First-principles data

Calculations on La6O6SeS2 (P-31m) (on the lattice of Yb6O6SeS2) with GGA-PBEsol yield a bulk modulus of 273 GPa.
Calculations on FeCo7 (P-6m2) with GGA-PBEsol (remark: without LO-TO splitting) yield a highest optical phonon frequency at Γ of 305 cm^-1.
Calculations on KGeP (R3m) with GGA-PBEsol yield a lowest Γ-point phonon frequency excluding acoustic modes (imaginary reported as negative) of 96.62 cm^-1.
Calculations on wolframite-type ScTaO4 (P2/c) (+2.4% uniaxial strain along [010], other dimensions held) with r²SCAN (remark: doubtful) yield a hole effective mass (harmonic mean over directions) of 3.611 m_0.
With GGA-PBEsol, we obtain for Ir2Co2NiAl5 (C2/m) a volumetric mass density of 9.332 g/cm³, an average nearest-neighbor distance of 2.487 angstrom, a lattice constant a of 12.22 angstrom, a cell length b of 4.143 angstrom, a c of 5.062 angstrom and an angle between the a and c axes of the conventional cell of 104.9 degrees.
With PET-OMat-S (machine-learned potential), we obtain for Cd2BO3F (R-3c) an average volume per atom of 21.4 Å^3/atom.
With SevenNet-l3i5 (machine-learned potential), we obtain for Pb2SnTiO6 (R3m) an E − E(Fm-3m) of -5.43 meV per atom.
With PET-OMat-S (machine-learned potential), we obtain for MgHg2Be2S5 (I-4m2) a bulk modulus of 64 GPa.